With r²SCAN+rVV10, we obtain for HfMoO4 (P21/c, no. 14) a formation energy of -2.97 eV/atom. Calculations on LiRhGe (P4/nmm, no. 129) with r2SCAN meta-GGA yield a formation energy of -0.61 eV/atom. Calculations on Rb2Pd3S4 (Fddd, no. 70) with r2SCAN meta-GGA yield a formation energy of -0.86 eV/atom. With r2SCAN meta-GGA, we obtain for MgO2 (Pa-3, no. 205) a formation energy of -1.87 eV/atom. Experimentally, it has a formation enthalpy of -148.9 kcal/mol (298 K). With r2SCAN meta-GGA, we obtain for monoclinic Lu2O3 (C2/m, no. 12) a formation energy of -3.82 eV/atom. As measured, Lu2O3 (Ia-3) has a formation enthalpy of -1878 kJ/mol (298 K). Calculations on Sc3AsTe2 (R-3m, no. 166) with r²SCAN+rVV10 yield a formation energy of -1.49 eV/atom. With r2SCAN meta-GGA, we obtain for MnPtAl (P63/mmc, no. 194) a formation energy of -0.83 eV/atom. With r²SCAN+rVV10, we obtain for Pb31GeSe32 (Pm-3m, no. 221) (spin-paired calculation) a formation energy of -0.65 eV/atom.